DFT results

BiAsS$_{3}$ in Pmn2$_{1}$, #31 was studied in r²SCAN+D3(BJ)-ATM (remark: doubtful: the cell and its end members may not have kept one structure), where its alloy formation enthalpy from the Pnma parent compounds As$_{2}$S$_{3}$ and Bi$_{2}$S$_{3}$ equals 46.42 meV per atom.